DFT results

Within transition-state theory on rev-vdW-DF2//r2SCAN+rVV10, the reaction Hf(NMe2)4 → HfC8H24N4(H)* (in which the surface's O-H bond parts, with what it took from the surface in brackets; Hf(NMe2)4 = tetrakis(dimethylamido)hafnium) at a full inhibitor layer of dichlorodimethylsilane (bound by SiMe2Cl2 + H* → SiC2H6Cl* + HCl; 3.3 per nm²) on OH-terminated amorphous HfO2 (6.7 OH nm⁻²) (1.19 nm² supercell, gas pressure 10 Pa) (remark: not checked against measurements; one patch of a glass that a learned potential made; the product can fall back, so it assumes a further step that takes 1 s; with estimated vibrations) is found to have a log10(r_net / s⁻¹) per site at 150 °C, competing reactions neglected of -19.9, a log10(r_net / s⁻¹) per site at 250 °C, competing reactions neglected of -20.1 and a log10(r_net / s⁻¹) per site at 350 °C, competing reactions neglected of -20.2.

Within transition-state theory on r2SCAN+rVV10, the reaction [C6H13S]* + Mo(CO)6 → [C6H13S]Mo(CO)5* + CO at a full inhibitor layer of hexanethiol (bound by HexSH → C6H13S* + ½ H2; 5.6 per nm²) on bare TiN(100) (1.78 nm² cell, gas at 10 Pa) (remark: not checked against measurements; from a constrained structure, not a true saddle; its electronic state is in doubt; the final products' energy is unknown; with estimated vibrations) is found to have a log10(r_net / s⁻¹) per site at 150 °C, competing reactions neglected of -68.3, a log10(r_net / s⁻¹) per site at 250 °C, competing reactions neglected of -55.6 and a log10(r_net / s⁻¹) per site at 350 °C, competing reactions neglected of -47.0.

The reaction AlEt3 → AlEt2* + Et* (AlEt3 = triethylaluminium) at a full inhibitor layer of aniline (bound by aniline → C6H6N* + ½ H2; 2.7 per nm²) on clean tungsten (110) surface (1.48 nm² supercell, gas pressure 10 Pa) was studied in transition-state theory on rev-vdW-DF2//r2SCAN+rVV10 (remark: not checked against measurements; an unconfirmed saddle; the product can fall back, so it assumes a further step that takes 1 s; with estimated vibrations), where its log10(r_net / s⁻¹) per site at 150 °C, competing reactions neglected equals -21.6, its log10(r_net / s⁻¹) per site at 250 °C, competing reactions neglected equals -20.5 and its log10(r_net / s⁻¹) per site at 350 °C, competing reactions neglected equals -19.7.

The reaction Ru(dmpd)* + H2 → RuH* + Hdmpd on methylated amorphous SiO2 (a model of SiOCH), with 2.8 Si-CH3 and 1.4 OH per nm², carrying the product of O-H* + Ru(dmpd)2 → O-Ru(dmpd)* + Hdmpd (1.45 nm² cell, gas at 10 Pa) was studied in transition-state theory on rev-vdW-DF2//r2SCAN+rVV10 (remark: not checked against measurements; a spin crossing wasn't calculated; one patch of a glass that a learned potential made; the precursor's own reaction is doubtful; the product can fall back, so it assumes a further step that takes 1 s; the slab may have a lower form), where its log10(r_net / s⁻¹) per site at 150 °C, competing reactions neglected equals -8.9, its log10(r_net / s⁻¹) per site at 250 °C, competing reactions neglected equals -9.3, its log10(r_net / s⁻¹) per site at 350 °C, competing reactions neglected equals -9.6 and its log10(r_net / s⁻¹) per site at 450 °C, competing reactions neglected equals -9.8.

The reaction [C7H8N]* + HfCl4 → Cl* + [C7H8N]HfCl3 at a full inhibitor layer of p-toluidine (bound by toluidine → C7H8N* + ½ H2; 4.0 per nm²), less one molecule per cell, on bare Cu(111) (1.48 nm² cell, gas at 10 Pa) was studied in transition-state theory on r2SCAN+rVV10 (remark: not checked against measurements; from a constrained structure, not a true saddle; the products lie above the transition state; the top may be a constrained point on the way into the layer; with estimated vibrations), where its log10(r_net / s⁻¹) per site at 150 °C, competing reactions neglected equals -5.8, its log10(r_net / s⁻¹) per site at 250 °C, competing reactions neglected equals -1.2 and its log10(r_net / s⁻¹) per site at 350 °C, competing reactions neglected equals 0.5.